Computed values

According to WC, MgIn2Te4 in Ama2 has a hole mass (harmonic mean over directions) of 0.437 m_e.
According to r2SCAN meta-GGA, Ba5 Nb1 O15 Ta3 in P3m1, trigonal has a hole mass (harmonic mean over directions) of 1.540 m_e and an energy of mixing from Ba5Ta4O15 and Ba5Nb4O15 in the P-3m1 structure of -4.513 meV/atom.
At the SCAN level, Ac1 La1 S4 in Cm, monoclinic shows a hole mass (harmonic mean over directions) of 0.716 m_e.
According to r2SCAN+rVV10, Al1 N5 Sc2 Y2 in C2/m, monoclinic has a hole mass (harmonic mean over directions) of 0.416 m_e.